Computed values

Crystal	Symmetry	Case	Method	Remark	Ionization energy [eV]
ordered W0.25Mo0.75SeTe	#8	ultrathin sheet, 3 layers	rVV10	doubtful	5.5
scandium oxide bromide (ScOBr)	#59	ultrathin sheet, 2 layers	r²SCAN+D3(BJ)	-	7.6
titanium tin sulfide TiSnS4	#74	(110) facet, 7.5 Å film	LDA	-	6.2
cesium thallium iodide CsTl4I5	#71	(001) facet, 12.5 Å film	LDA	-	5.2
copper chromium selenide Cu2CrSe4	#121	ultrathin sheet, 1 layer	HISS	-	5.6
HHfITe	#160	ultrathin sheet, 1 layer	LDA	doubtful	4.3
Ag2BaS2Se2Sn	#5	(100) facet, 4.1 Å film	HSE06	-	6.2
Pb2CdSnTe4	R3m	(11-20) surface, 4.5 Å film	r2SCAN	-	5.1